Computed values

crystal, space group, case, theory, remark, result
NbPd₁₄Ag intermetallic, "P4/mmm, tetragonal", "neutral vacancy on the Pd sublattice (VPd) (site 3 of 5), 32-atom cell, μi = μi(pure element)", PET-MAD-S 1.6 (machine-learned potential), -, defect formation enthalpy ΔHf 1.6 eV
TiV₂Se₆ (titanium vanadium selenide), -, "neutral vacancy on the vanadium sublattice (v_V) in a sheet, 27 atoms per supercell", HISS, doubtful: this k-mesh is coarse for a metal, workfunction 6.0 eV
Hf₂ZnIn intermetallic, "P4/mmm, tetragonal", "(110) surface, d_slab = 4.3 Å", MS-PBEl, doubtful: it includes the strain energy of another functional's geometry, surface energy per unit area 1.6 J m⁻²
InGa7Se6S2, P3m1, -, r2SCAN+D3(BJ), -, lattice parameter a 3.743 angstrom; unit-cell parameter c 32.11 angstrom
Ca3Pt2In3, P-62m, "(10-10) surface, 12.7 Å film", HSEsol, -, theoretical bandgap energy 0.0 eV
Hf₃TiS₇Se, "Cm, monoclinic", "substitutional Lu impurity at the Hf site (LuHf) (next to 4 S and 2 Se), substitution level 1/9", HSE06+D3(BJ), -, theoretical max. energy gap near EF 0.966 eV; theoretical gap between the highest occupied and lowest unoccupied levels 0.000 eV
CaMg5Ag2, Immm, "(010) surface, 13.0 Å film", GGA-PBEsol, -, electronic DOS in a window of about ±0.2 eV centered on the Fermi energy 0.551 states/eV per atom
Ca₂TaPt₃Si₄ (calcium tantalum platinum silicide), "P4̄m2, tetragonal", "neutral vacancy on the Ta sublattice (VTa), 40-atom cell, μi = μi(pure element)", vdW-DF-cx, doubtful: it includes the strain energy of another functional's geometry, defect formation enthalpy ΔHf 1.6 eV
Mg₃Pd₁₂Ga intermetallic, "P4/mmm, tetragonal", "substitutional Co impurity at the Pd site (CoPd) (site 4 of 5), substitution level 1/24", GGA-PBEsol, -, lattice parameter a 3.890 angstrom; unit-cell parameter c 15.51 angstrom; average distance from the dopant site to its 12 nearest neighbors 2.733 angstrom; relative change in volume per atom -0.689 %
Ti₃Ta₃V₂C₄ (titanium tantalum vanadium carbide), "P3m1, trigonal", "substitutional Mo impurity at the Ta site (Mo_Ta) (site 2 of 3), substitution level 1/12", r²SCAN, -, lattice parameter a 3.079 angstrom; unit-cell parameter c 18.84 angstrom; average distance from the dopant site to its 6 nearest neighbors 2.213 angstrom; relative change in volume per atom -0.200 %
Ti₂CAs, "R3̄m, rhombohedral", -, HSE, doubtful: it includes the strain energy of another functional's geometry, formation enthalpy -0.9 eV per atom
YAu₃ intermetallic, "Pmmn, orthorhombic", -, r²SCAN, -, average volume per atom 20 Å^3/atom
NbW3Pt2Al6, R3m, -, AM05, doubtful: it includes the strain energy of another functional's geometry, formation energy referenced to the R3̄m phases of W₂PtAl₃ and Nb₂PtAl₃ -15.98 meV per atom
HfV6Ga6, Immm, "neutral Ga-on-V antisite (site 1 of 2), 26-atom cell, from the pure elements", MACE-MPA-0 (machine-learned potential), -, defect formation enthalpy ΔHf 0.2 eV
NaGaSi (sodium gallium silicide), "P6₃/mmc, hexagonal", "(112̄0) surface, d_slab = 8.2 Å", HISS, -, theoretical bandgap energy 0.8 eV
ordered MoS₀.₆Se₁.₄, "Cm, monoclinic", "two-dimensional crystal, 1-layer", r²SCAN, doubtful, ionization potential 5.8 eV
WTi₅C₄Si₂, "P3m1, trigonal", -, HSE, -, electronic DOS in a window of about ±0.4 eV centered on the Fermi energy 0.230 states/eV per atom
LiTaCoGa, F-43m, "Nb substituting for Ta, 1 in 8", MS-PBEl, doubtful: it includes the strain energy of another functional's geometry, substitutional energy -0.1 eV
MgGd₃AlS₇ (magnesium gadolinium aluminum sulfide), "P6₃, hexagonal", "neutral vacancy on the Gd sublattice (VGd), 24 atoms per supercell", GGA-PBEsol, doubtful, total spin magnetic moment of the cell 33.23 μB; maximum spin magnetic moment on a single atom 6.919 μB
ilmenite-type nickel titanate, -, "substitutional Ge impurity at the Ni site (GeNi), substitution level 1/8", GGA-PBEsol, not the ground state, substitutional energy -0.9 eV
Ca₂MnBr₆ (calcium manganese bromide), "C2/m, monoclinic", "two-dimensional crystal, 1-layer", optPBE-vdW, -, hole effective mass (harmonic mean over directions) 1.210 m0; maximum spin magnetic moment on a single atom 4.419 μB
GeBi₄S₇, "Cm, monoclinic", "substitutional Sb impurity at the Bi site (SbBi) (site 2 of 4), substitution level 1/12", r2SCAN+rVV10+SOC, -, substitutional energy 0.1 eV
Y2Sc2GaN5, R-3m, "neutral Y vacancy, 30-atom cell", TM, "doubtful: the moment doesn't fit the electron count, so bands are partly filled on this k-mesh", theoretical max. energy gap near EF 1.044 eV; theoretical gap between the highest occupied and lowest unoccupied levels 0.000 eV
MgCoZn₁₂ intermetallic, "C2/m, monoclinic", -, GGA-PBEsol, -, electronic DOS in a window of about ±0.4 eV centered on the Fermi energy 0.264 states/eV per atom; Hill-averaged shear modulus GH 43.50 GPa; VRH-averaged elastic modulus E 113.2 GPa; Poisson's ratio (Voigt–Reuss–Hill average) 0.301; longitudinal wave speed cL in a polycrystal 4.570 km s⁻¹; transverse sound velocity vt of the polycrystalline aggregate 2.438 km s⁻¹